First-principles data

Task: estimate the vdW-DF2 result for BCl3/Ta(110), clean surface (associative (non-dissociative) adsorption at 0.81 nm⁻²) (remark: at best metastable, as a reacted form is lower in r2SCAN+rVV10).
Answer: shortest bond from adsorbate Cl to surface Ta 2.64 Å

Q: What does r2SCAN+rVV10 give for atomic Cl adsorbed on bare θ-TaN(0001), ending in Ta (coverage 1.12 per nm²) (remark: the surface is metastable, as it has a lower form)?
A: The shortest bond from adsorbate Cl to surface Ta is 2.51 Å.